At the r2SCAN+U level, triclinic V3RbCs2F12 in P-1 shows a per-atom electron population of the occupied F(2p) states of 5.7 and a centre of gravity of the occupied F 2p states with respect to the top of the valence band of -4.77 eV.
At the DFT (r2SCAN) level, hexagonal InPdLu in P-62m shows a Lu 5d PDOS at EF (states/eV/Lu atom) of 0.97, a Lu 4f PDOS at EF (states/eV/Lu atom) of 0.003, a Pd 4d PDOS at EF (states/eV/Pd atom) of 0.17, an In 5s PDOS at EF (states/eV/In atom) of 0.035 and an In 5p PDOS at EF (states/eV/In atom) of 0.70.
At the r2SCAN+rVV10 level, monoclinic C4H14Br2N2O in C2/c shows a minimum hydrogen–oxygen bond distance d_min of 0.97 Å, a minimum hydrogen–nitrogen bond distance d_min of 1.03 Å, a minimum carbon–hydrogen bond distance d_min of 1.09 Å and a minimum hydrogen–bromine bond distance d_min of 2.26 Å.
According to r2SCAN+rVV10, orthorhombic TlK2GeBr5 in Cmc21 has a centre of gravity of the occupied Ge 4s states with respect to the top of the valence band of -6.78 eV, a per-atom electron population of the occupied Ge(4p) states of 1.7, a per-atom electron population of the occupied Br(4p) states of 5.5 and a centre of gravity of the occupied Br 4p states with respect to the top of the valence band of -2.58 eV.
At the DFT (r2SCAN) level, tetragonal GaRhMg in I4mm shows a L* (CIELAB colour) of 72, a colour parameter a* of 3, a b* (CIELAB color) of -1 and a C* of 3.
At the DFT (r2SCAN) level, monoclinic Cr2CoSe4 in C2/m shows a shear modulus of 41.6 GPa, a Young's modulus E of 103 GPa, a negative ratio of transverse to axial strain of 0.24, a density ρ of 5.98 g/cm3, a bulk modulus B of 66.8 GPa and a universal anisotropy index A^U of 0.56.
At the DFT (r2SCAN) level, cubic Pt3Ho in Pm-3m shows a bulk modulus K of 194 GPa.
According to r2SCAN+rVV10, monoclinic C3H8CaNO7P in P21 has an electric field gradient Vzz at N of 2.51 ×10²¹ V/m², a N quadrupolar asymmetry parameter ηQ of 0.81, a size of the N NMR quadrupolar coupling CQ of 1.24 MHz and a highest pure quadrupole resonance frequency of nitrogen of 1.18 MHz.
At the DFT (r2SCAN) level, rhombohedral Pt7CaSr2B2 in R-3m shows a plasma frequency of 3.08 eV, an rms electron group velocity at EF of 5.92 ×10⁵ m/s, a bulk resistivity × electron mean free path of 32.9 ×10⁻¹⁶ Ω m², a smallest principal plasma frequency of 2.39 eV, a max. plasma freq. of 4.13 eV and a product of bulk resistivity and mean free path (ρ0λ) along the optimal axis of 20.0 ×10⁻¹⁶ Ω m².
According to DFT (r2SCAN), orthorhombic Ga6IrSc2 in Cmmm has a per-atom electron population of the occupied Sc(3d) states of 1.9, a Sc 3d-band center vs. EF (occupied states) of -1.97 eV, a per-atom electron population of the occupied Ir(5d) states of 8.1, an Ir 5d-band center vs. EF (occupied states) of -3.22 eV, a per-atom electron population of the occupied Ga(4s) states of 1.0 and a Ga 4s-band center vs. EF (occupied states) of -7.22 eV.
At the DFT (r2SCAN) level, tetragonal Rh2ZrHfLi2Ge2 in P-4m2 shows a splitting of the top two valence bands of 0.00 eV.
According to DFT (r2SCAN), monoclinic Ga3Ca2Si in Cm has a NN Ga–Ga separation of 2.58 Å, a minimum gallium–silicon bond distance d_min of 2.60 Å, a minimum calcium–silicon bond distance d_min of 3.11 Å and a minimum calcium–gallium bond distance d_min of 3.12 Å.